Calculated properties

tetragonal Ni$_2$Si$_2$Zr (space group I4/mmm, tetragonal) ((001) in-plane biaxial strain of +2%) was studied in rVV10, where its density of states within about 0.2 eV of the Fermi energy equals 0.531 states/eV per atom. Within HSEsol, hexagonal GaMgZn (space group P6$_3$/mmc, hexagonal) is found to have a density of states within about 0.2 eV of the Fermi energy of 0.247 states/eV per atom. Within HSE06 hybrid DFT, tetragonal AsGaRh$_5$ (space group P4/mmm, tetragonal) is found to have a density of states within about 0.2 eV of the Fermi energy of 0.415 states/eV per atom. rhombohedral Bi$_3$S$_4$ (space group R$\bar{3}$m, rhombohedral) was studied in DFT-LDA, where its density of states within about 0.2 eV of the Fermi energy equals 0.361 states/eV per atom, its elastic modulus C$_{11}$ equals 73.13 GPa, its elastic modulus C$_{12}$ equals 71.01 GPa, its elastic modulus C$_{13}$ equals 37.07 GPa, its elastic modulus C$_{33}$ equals 47.69 GPa and its elastic modulus C$_{44}$ equals 28.09 GPa. MgZr3Ir2NiZn2 (space group Amm2) was studied in HSE03+SOC, where its density of states within about 0.2 eV of the Fermi energy equals 0.558 states/eV per atom. Within GGA-PBEsol, SrCu2O3 (space group Cmmm) (+3% uniaxial strain along [001]) is found to have a density of states within about 0.2 eV of the Fermi energy of 0.311 states/eV per atom, a total energy per atom referenced to zero strain of 3.017 meV per atom and a tension-positive uniaxial stress of 2.776 GPa. Within r2SCAN meta-GGA, Ca2NbO4 (space group I4/mmm) is found to have a density of states within about 0.2 eV of the Fermi energy of 0.384 states/eV per atom. Within AM05, tetragonal C$_2$FeLu (space group P4/nmm, tetragonal) (remark: doubtful: the result may owe much to the strain of another method's geometry) is found to have a density of states within about 0.2 eV of the Fermi energy of 0.585 states/eV per atom, a DOS spin polarization near E$_F$ of -33.11 % and a max. atomic spin moment m$_s$ of 1.570 μB. Within WC, monoclinic Au$_6$CuFe$_2$ (space group C2/m, monoclinic) is found to have a density of states within about 0.2 eV of the Fermi energy of 0.801 states/eV per atom, a DOS spin polarization near E$_F$ of -65.14 % and a max. atomic spin moment m$_s$ of 3.079 μB. cubic Ir$_4$MnSc (space group F$\bar{4}$3m, cubic) was studied in GGA-PBEsol (remark: not the ground state), where its density of states within about 0.2 eV of the Fermi energy equals 0.954 states/eV per atom, its DOS spin polarization near E$_F$ equals -1.29 % and its max. atomic spin moment m$_s$ equals 4.000 μB. NbRu4Al3 (space group Cmmm) (+1.6% biaxial strain in the (100) plane) was studied in GGA-PBEsol, where its density of states within about 0.2 eV of the Fermi energy equals 0.497 states/eV per atom, its total energy per atom referenced to zero strain equals 9.300 meV per atom and its average in-plane stress (tensile positive) equals 6.584 GPa. Within GGA-PBEsol, Ta3VCo2 (space group Fmm2) (+1.5% uniaxial strain along [001]) is found to have a density of states within about 0.2 eV of the Fermi energy of 0.914 states/eV per atom, a total energy per atom referenced to zero strain of 1.996 meV per atom and a tension-positive uniaxial stress of 2.882 GPa.